DFT results

ωB97M-V//ωB97X-D3(BJ) gives the gas-phase dissociative electron attachment e⁻ + CrO2Cl(NH2) → CrOCl(NH2)⁻ + O (remark: not checked against measurements; unsure, as CCSD(T) disagrees; the double hybrid and the other functionals disagree) a minimum energy thermochemically required for the reaction at 0 K of 1.69 eV. r2SCAN+rVV10 predicts that the reaction O-H* + HfI4 → O-HfI3* + HI at a full inhibitor layer of bis(dimethylamino)dimethylsilane (bound by SiMe2(NMe2)2 + H* → SiC4H12N* + C2H7N; 2.1 per nm²), less one molecule per cell, on a-SiO2 (4.1 OH/nm²) (simulation cell cross-section 1.45 nm²) (remark: an unconfirmed saddle; one patch of a glass that a learned potential made; the reference layer relaxed to a lower form; the slab has a lower form) has a length of the reacting H–I bond in the transition-state structure of 1.76 Å, a length of the reacting Hf–O bond in the transition-state structure of 2.05 Å, a length of the reacting O–H bond in the transition-state structure of 1.40 Å and a length of the reacting Hf–I bond in the transition-state structure of 4.07 Å. DFT-r2SCAN gives Al at the fcc Rh Σ9 (221)[1-10] symmetric tilt GB (solute coverage of one atom per 0.87 nm²) (remark: this method missed its lab check) a solute segregation energy to the lowest-energy site from a substitutional site in bulk Rh (negative if bound) of -0.09 eV. r2SCAN ΔSCF on HSE06 geometries gives an O atom (bonded to 3 Hf at 2.05 to 2.12 Å; 5.5 Å into the amorphous HfO2 from the interface) in a stack of a-HfO2-coated a-InGa3Zn2O8 (remark: atoms' shifts narrowly missed their lab check; one small model of the interface; includes this model's interface dipole) an O 1s core-electron binding energy shift (ΔCEBE), with the a-InGa3Zn2O8 interior average set to zero of -0.93 eV.